Calculated properties

- triclinic Hf3 Ni7 [P-1, triclinic], (011) facet, spin-paired calculation: DFT-r2SCAN surface energy 2.33 J/m²
- monoclinic Ru2 Y5 [C2/c, monoclinic], (111) facet: DFT-r2SCAN surface energy 1.07 J/m²
- tetragonal Hg1 Sb4 Sn2 Zn1 [I-4, tetragonal], (213) facet: RPBE surface energy 0.28 J/m²
- orthorhombic B2 Lu1 Ru1 [Pnma, orthorhombic], (101) facet: DFT-PBEsol surface energy 2.22 J/m²
- tetragonal Bi2 O6 Tl1 [P42/mnm, tetragonal], (103) facet: DFT-r2SCAN surface energy 0.89 J/m²
- Fe4GeAs3 [Pm], (101) surface: DFT-r2SCAN surface energy 1.01 J/m²
- hexagonal Ge1 Hf2 [P-62m, hexagonal], (30-31) facet: DFT-r2SCAN surface energy 2.17 J/m²
- orthorhombic Ba1 P2 Rh5 [Immm, orthorhombic], (100) facet: DFT-r2SCAN surface energy 1.44 J/m²
- monoclinic Cd1 In1 Li1 Se3 [P21, monoclinic], (001) facet: r²SCAN+rVV10 surface energy 0.45 J/m²
- tetragonal SBT, (101) facet: DFT-r2SCAN surface energy 1.02 J/m²
- orthorhombic Ag2 S2 Se1 Sn1 [Imm2, orthorhombic], (010) facet: r²SCAN+rVV10 surface energy 0.39 J/m²
- orthorhombic Pd4 Sc3 Si6 Y2 [Immm, orthorhombic], (011) facet: DFT-r2SCAN surface energy 1.45 J/m²
- triclinic Ca1 Mo4 Na3 O16 Tb1 [P-1, triclinic], (-111) facet: DFT-r2SCAN surface energy 0.49 J/m²
- RbCo2Al9 [P6/mmm], (10-10) surface, no spin: DFT-r2SCAN surface energy 1.17 J/m²
- cubic lead scandium tantalum oxide [Fm-3m, cubic], (100) facet: DFT-r2SCAN surface energy 1.05 J/m²
- triclinic Ru1 Se32 Te7 [P1, triclinic], (011) facet: r²SCAN+rVV10 surface energy 0.22 J/m²
- hexagonal Ni2 Si3 [P63/mmc, hexagonal], (20-25) facet, spin-paired calculation: DFT-r2SCAN surface energy 1.72 J/m²
- Ca2TaMoO6 [P21/m], (12-1) surface: r²SCAN+U surface energy 1.45 J/m²
- cubic C27 Co1 Si26 [F-43m, cubic], (110) facet: DFT-r2SCAN surface energy 3.06 J/m²
- Ho3SbO7 [Cmcm], (110) surface: DFT-r2SCAN surface energy 1.41 J/m²
- orthorhombic Sc7 Si2 Te2 [Imm2, orthorhombic], (051) facet: r²SCAN+rVV10 surface energy 1.14 J/m²
- Ti3P-type Nb3Si [P42/n, tetragonal], (130) facet: DFT-r2SCAN surface energy 2.45 J/m²
- monoclinic Ca7 Mg1 O16 Zn8 [Cm, monoclinic], (10-1) facet: DFT-r2SCAN surface energy 1.10 J/m²
- tetragonal Ca4 O5 Zn1 [I4, tetragonal], (130) facet: DFT-r2SCAN surface energy 0.73 J/m²
- Pt2Au [P-3m1], (01-11) surface: DFT-r2SCAN surface energy 1.37 J/m²
- tetragonal molybdenum sesquioxide [P4/mbm, tetragonal], (100) facet: DFT-r2SCAN surface energy 0.68 J/m²
- orthorhombic Ga1 Hf1 Rh1 [Pnma, orthorhombic], (101) facet: DFT-r2SCAN surface energy 1.64 J/m²
- tetragonal Co2 Fe1 Mn1 [P4/mmm, tetragonal], (111) facet: DFT-r2SCAN surface energy 2.64 J/m²
- monoclinic Cu4 Li2 S3 [C2/m, monoclinic], (110) facet: DFT-r2SCAN surface energy 0.43 J/m²
- monoclinic Cu1 Si2 Zr2 [C2/m, monoclinic], (112) facet: DFT-r2SCAN surface energy 1.91 J/m²
- hexagonal magnesium boronitride [P63/mmc, hexagonal], (21-30) facet: DFT-r2SCAN surface energy 1.23 J/m²
- monoclinic Ag4 In4 O32 Se7 Te1 [Cm, monoclinic], (110) facet: DFT-r2SCAN (remark: perhaps lowered by a distortion) surface energy 0.51 J/m²